Computed values

formula  symmetry  method  calculated energy band gap [eV]
Sr5Cu6ThO12  C2/m  r2SCAN meta-GGA  0.00